Simulation summary

- amorphous InGaZnO4 (cooled at 270 K/ps), Ga atom (with a share of the trapped electrons; neighbours O at 1.86, 1.91 and 2.17 Å; nearest metal Ga at 2.53 Å; 2.53 Å from the defect) at interstitial H (charge -1; as a hydroxyl; nearest metals Zn at 2.4 Å, Zn at 2.5 Å, Ga at 2.5 Å, Zn at 2.9 Å and Zn at 3.1 Å): r²SCAN (remark: not checked against measurements; a learned potential made the glass; metals trap two of the electrons, and in HSE06 such forms are almost never as stable as charge +1; without the cell's charged background, about 0.2 eV higher per unit of positive charge; with the core hole its sign may differ) Ga 1s binding energy shift in the initial-state approximation, relative to the Ga mean in the pristine film 0.09 eV, initial-state Ga 1s core-level binding energy shift relative to the same atom in the defect-free structure 0.34 eV